Calculated properties

Compound & Symmetry & Theory & Result & observed \\
\hline
K2Re3S6 & #15 & r²SCAN & m_e* (DOS) 2.0 m₀; conduction-band effective DOS at 300 K 7.3e+19 per cm³; energy separation to the next conduction band 0.03 eV; hole effective mass m_h* 1.5 m₀; valence band DOS mass 1.8 m₀; valence-band effective DOS at 300 K 6.1e+19 per cm³ & - \\
C19H13CoNO5 & #15 & r2SCAN+rVV10 & m_e* (DOS) 3.5 m₀; conduction-band effective DOS at 300 K 1.7e+20 per cm³; splitting between the lowest CB and the next like-spin CB 0.19 eV; hole effective mass m_h* 36 m₀; valence band DOS mass 12 m₀; valence-band effective DOS at 300 K 1.1e+21 per cm³ & - \\
sodium iron trifluoride & #63 & r2SCAN+U & m_e* (DOS) 0.58 m₀; conduction-band effective DOS at 300 K 1.1e+19 per cm³; splitting between the lowest CB and the next like-spin CB 0.35 eV; hole effective mass m_h* 24 m₀; valence band DOS mass 25 m₀; valence-band effective DOS at 300 K 3e+21 per cm³ & - \\
Rb2CeAcSe4 & #10 & r2SCAN+rVV10 & m_e* (DOS) 16 m₀; conduction-band effective DOS at 300 K 1.6e+21 per cm³; splitting between the lowest CB and the next like-spin CB 0.00 eV; valence band DOS mass 25 m₀; valence-band effective DOS at 300 K 3.2e+21 per cm³; energy separation to the next valence band of the same spin 1.48 eV & - \\
Sr2UO4 & #55 & r2SCAN+U & m_e* (DOS) 0.78 m₀; conduction-band effective DOS at 300 K 1.7e+19 per cm³; splitting between the lowest CB and the next like-spin CB 0.35 eV; hole effective mass m_h* 13 m₀; valence band DOS mass 11 m₀; valence-band effective DOS at 300 K 9.2e+20 per cm³ & - \\
C16H20N10O4S2Zn & P-1 & r2SCAN+rVV10 & m_e* (DOS) 8.9 m₀; conduction-band effective DOS at 300 K 6.6e+20 per cm³; energy separation to the next conduction band 0.11 eV; hole effective mass m_h* 9.2 m₀; valence band DOS mass 6.6 m₀; valence-band effective DOS at 300 K 4.2e+20 per cm³ & - \\
ZrSn2O6 & #162 & r²SCAN & m_e* (DOS) 0.40 m₀; conduction-band effective DOS at 300 K 6.5e+18 per cm³; energy separation to the next conduction band 1.47 eV; hole effective mass m_h* 2.4 m₀; valence band DOS mass 8.4 m₀; valence-band effective DOS at 300 K 6.1e+20 per cm³ & - \\
Ca2GaF7 & Pnma & r²SCAN & m_e* (DOS) 0.59 m₀; conduction-band effective DOS at 300 K 1.1e+19 per cm³; energy separation to the next conduction band 1.20 eV; hole effective mass m_h* 15 m₀; valence band DOS mass 14 m₀; valence-band effective DOS at 300 K 1.3e+21 per cm³ & - \\
BeGa2S4 & #121 & r²SCAN & m_e* (DOS) 0.29 m₀; conduction-band effective DOS at 300 K 3.9e+18 per cm³; energy separation to the next conduction band 0.65 eV; hole effective mass m_h* 1.1 m₀; valence band DOS mass 2.5 m₀; valence-band effective DOS at 300 K 9.9e+19 per cm³ & - \\
CsDyZnS3 & #63 & r2SCAN+rVV10 & m_e* (DOS) 0.87 m₀; conduction-band effective DOS at 300 K 2e+19 per cm³; energy separation to the next conduction band 0.28 eV; hole effective mass m_h* 0.91 m₀; valence band DOS mass 1.6 m₀; valence-band effective DOS at 300 K 5.1e+19 per cm³ & - \\
LiInPaCl6 & #163 & r2SCAN+rVV10 & m_e* (DOS) 19 m₀; conduction-band effective DOS at 300 K 2.1e+21 per cm³; splitting between the lowest CB and the next like-spin CB 0.00 eV; exchange splitting between the conduction band minima of the two spin channels 0.34 eV; valence band DOS mass 21 m₀; valence-band effective DOS at 300 K 2.4e+21 per cm³ & - \\
RbAcSnS3 & #11 & r2SCAN+rVV10 & m_e* (DOS) 1.3 m₀; conduction-band effective DOS at 300 K 3.9e+19 per cm³; energy separation to the next conduction band 0.92 eV; hole effective mass m_h* 1.3 m₀; valence band DOS mass 6.9 m₀; valence-band effective DOS at 300 K 4.6e+20 per cm³ & - \\
hollandite titanium dioxide & - & r²SCAN & m_e* (DOS) 2.8 m₀; conduction-band effective DOS at 300 K 1.2e+20 per cm³; energy separation to the next conduction band 0.28 eV; hole effective mass m_h* 2.9 m₀; valence band DOS mass 7.9 m₀; valence-band effective DOS at 300 K 5.5e+20 per cm³ & TiO2 (anatase, I41/amd): hole mass 0.8 m_e (298 K) \\
CuH8C10O4F6 & #2 & r2SCAN+rVV10 & m_e* (DOS) 19 m₀; conduction-band effective DOS at 300 K 2.1e+21 per cm³; splitting between the lowest CB and the next like-spin CB 0.88 eV; exchange splitting between the conduction band minima of the two spin channels 0.87 eV; hole effective mass m_h* 47 m₀; valence band DOS mass 14 m₀ & - \\
Na2CuH3 & #64 & r²SCAN & m_e* (DOS) 2.9 m₀; conduction-band effective DOS at 300 K 1.2e+20 per cm³; energy separation to the next conduction band 0.00 eV; hole effective mass m_h* 1.1 m₀; valence band DOS mass 1.7 m₀; valence-band effective DOS at 300 K 5.5e+19 per cm³ & - \\
Mn3Fe2Ge3O12 & Ia-3d & r2SCAN+U & m_e* (DOS) 1.6 m₀; conduction-band effective DOS at 300 K 5.2e+19 per cm³; splitting between the lowest CB and the next like-spin CB 0.06 eV; exchange splitting between the conduction band minima of the two spin channels 0.85 eV; hole effective mass m_h* 20 m₀; valence band DOS mass 20 m₀ & - \\
gold(I) chloride & #138 & r2SCAN+rVV10 & m_e* (DOS) 1.5 m₀; conduction-band effective DOS at 300 K 4.5e+19 per cm³; energy separation to the next conduction band 0.39 eV; hole effective mass m_h* 0.80 m₀; valence band DOS mass 1.9 m₀; valence-band effective DOS at 300 K 6.8e+19 per cm³ & - \\
RaBPO5 & #154 & r²SCAN & m_e* (DOS) 0.44 m₀; conduction-band effective DOS at 300 K 7.3e+18 per cm³; energy separation to the next conduction band 1.32 eV; hole effective mass m_h* 2.8 m₀; valence band DOS mass 2.7 m₀; valence-band effective DOS at 300 K 1.1e+20 per cm³ & - \\
C14H12N2O3 & #2 & r2SCAN+rVV10 & m_e* (DOS) 5.8 m₀; conduction-band effective DOS at 300 K 3.5e+20 per cm³; energy separation to the next conduction band 0.06 eV; hole effective mass m_h* 19 m₀; valence band DOS mass 10 m₀; valence-band effective DOS at 300 K 8.2e+20 per cm³ & - \\
C28H37N3O9 & #1 & r2SCAN+rVV10 & m_e* (DOS) 8.1 m₀; conduction-band effective DOS at 300 K 5.8e+20 per cm³; energy separation to the next conduction band 0.36 eV; hole effective mass m_h* 48 m₀; valence band DOS mass 14 m₀; valence-band effective DOS at 300 K 1.4e+21 per cm³ & - \\
CaPtF6 & R-3 & r²SCAN & m_e* (DOS) 14 m₀; conduction-band effective DOS at 300 K 1.3e+21 per cm³; energy separation to the next conduction band 0.00 eV; hole effective mass m_h* 9.8 m₀; valence band DOS mass 27 m₀; valence-band effective DOS at 300 K 3.5e+21 per cm³ & - \\
Ruddlesden-Popper barium orthoplumbate & - & r²SCAN & m_e* (DOS) 0.47 m₀; conduction-band effective DOS at 300 K 8.1e+18 per cm³; energy separation to the next conduction band 2.87 eV; hole effective mass m_h* 2.0 m₀; valence band DOS mass 7.0 m₀; valence-band effective DOS at 300 K 4.7e+20 per cm³ & - \\
CsCO3 & #14 & r²SCAN & m_e* (DOS) 12 m₀; conduction-band effective DOS at 300 K 1.1e+21 per cm³; energy separation to the next conduction band 0.00 eV; hole effective mass m_h* 19 m₀; valence band DOS mass 21 m₀; valence-band effective DOS at 300 K 2.4e+21 per cm³ & - \\
RbTl2UI6 & #146 & r2SCAN+U & m_e* (DOS) 3.5 m₀; conduction-band effective DOS at 300 K 1.6e+20 per cm³; splitting between the lowest CB and the next like-spin CB 0.00 eV; exchange splitting between the conduction band minima of the two spin channels 0.38 eV; valence band DOS mass 9.1 m₀; valence-band effective DOS at 300 K 6.9e+20 per cm³ & - \\